Q: What does DFT (r2SCAN) give for VCr2Mn in I4/mmm, no. 139 (remark: may be wrong, to judge by measurements)?
A: The Curie temperature is 3140 K, the mean field temperature is 4200 K, the Curie Weiss temperature is -6730 K and the magnon bandwidth is 968 meV.

Task: estimate the DFT (r2SCAN) result for KTl2ReBr8 in P2/m.
Answer: Curie temperature 191 K, mean field temperature 280 K, Curie Weiss temperature 280 K, spin wave stiffness 651 meV Å² and exchange stiffness 1.3 pJ/m

Task: estimate the DFT (r2SCAN) result for Sr3GaTi2O9 in P-3m1, no. 164.
Answer: Curie temperature 46 K

Task: estimate the DFT (r2SCAN) result for YAg3Ti4O12 in Im-3, no. 204.
Answer: Curie temperature 75 K

Q: What does DFT (r2SCAN) give for Ni4PtIn in F-43m?
A: The Curie temperature is 140 K.

Task: estimate the DFT (r2SCAN) result for VO2Te in C2/m, no. 12.
Answer: Curie temperature 131 K

Q: What does DFT (r2SCAN) give for Zr6CrBi2 in P-62m, no. 189?
A: The Curie temperature is 190 K, the mean field temperature is 315 K, the Curie Weiss temperature is 315 K and the magnon bandwidth is 117 meV.

Task: estimate the DFT (r2SCAN) result for V3Mn2Ru in P4/mmm, no. 123 (remark: may be wrong, to judge by measurements).
Answer: Curie temperature 2260 K, mean field temperature 3200 K, Curie Weiss temperature -4730 K and magnon bandwidth 962 meV

Q: What does DFT (r2SCAN) give for AgCuRhO4 in Imma, no. 74?
A: The Curie temperature is 161 K, the spin wave stiffness is 608 meV Å² and the exchange stiffness is 2.8 pJ/m.

Q: What does DFT (r2SCAN) give for Ba2RhPt4Sb3 in P-4m2, no. 115?
A: The Curie temperature is 271 K, the magnon bandwidth is 397 meV, the spin wave stiffness is 810 meV Å² and the exchange stiffness is 1.8 pJ/m.

Task: estimate the DFT (r2SCAN) result for CaMn4O8 in R-3m, no. 166.
Answer: Curie temperature 159 K, mean field temperature 279 K, Curie Weiss temperature -124 K, magnon bandwidth 56 meV, spin wave stiffness 123 meV Å² and exchange stiffness 1.2 pJ/m

Q: What does DFT (r2SCAN) give for Rb2IrBr2Cl4 in I4/mmm, no. 139?
A: The Curie temperature is 102 K, the mean field temperature is 141 K, the Curie Weiss temperature is 141 K, the spin wave stiffness is 424 meV Å² and the exchange stiffness is 0.69 pJ/m.

Task: estimate the DFT (r2SCAN) result for Ni2Mn3O8 in C2/m.
Answer: Curie temperature 258 K, mean field temperature 341 K, spin wave stiffness 298 meV Å² and exchange stiffness 4.6 pJ/m

Q: What does DFT (r2SCAN) give for Y3ZrS6 in R-3, no. 148?
A: The Curie temperature is 34 K and the Curie Weiss temperature is 41 K.

Q: What does DFT (r2SCAN) give for Cr2Co3Zn in P4/mmm, no. 123?
A: The Curie temperature is 312 K, the spin wave stiffness is 194 meV Å² and the exchange stiffness is 6.8 pJ/m.

Q: What does DFT (r2SCAN) give for Sc5Fe2Au in I4/mcm, no. 140?
A: The Curie temperature is 517 K.